Computed values

Crystal & Case & Functional & Result \\
\hline
gaseous SbCl2(NH2) & - & PBE0-D3(BJ) & closest Sb-Cl separation between the central atom and its ligands 2.340 angstrom; longest center-to-ligand Sb-Cl distance 2.368 angstrom; Sb-N bond length (central atom to ligand) 1.997 angstrom; IAO charge on the central Sb 1.12 e; Bader partial charge on the Sb centre 1.62 e \\
gaseous SbCl3(PH3) & name: trichloro(phosphine)antimony & ωB97X-D3(BJ) & center-to-ligand d_min(Sb–Cl) 2.332 angstrom; maximum Sb–Cl distance (central atom to ligand) 2.344 angstrom; Sb–P interatomic distance 3.208 angstrom; min ∠Cl-Sb-Cl 95 degrees; largest angle subtended at Sb by two Cl atoms 97 degrees; smallest angle between Sb–Cl and Sb–P bonds at the same Sb atom 75 degrees \\
gaseous SbCl3(NH3) & name: amminetrichloroantimony & ωB97X-D3(BJ) & center-to-ligand d_min(Sb–Cl) 2.339 angstrom; maximum Sb–Cl distance (central atom to ligand) 2.365 angstrom; Sb–N interatomic distance 2.667 angstrom; min ∠Cl-Sb-Cl 93 degrees; largest angle subtended at Sb by two Cl atoms 98 degrees; smallest angle between Sb–Cl and Sb–N bonds at the same Sb atom 77 degrees \\
gaseous SbCl5⁺ & doublet, cation of: antimony pentachloride & ωB97X-D3(BJ) & center-to-ligand d_min(Sb–Cl) 2.223 angstrom; maximum Sb–Cl distance (central atom to ligand) 3.330 angstrom; min ∠Cl-Sb-Cl 71 degrees; largest angle subtended at Sb by two Cl atoms 177 degrees \\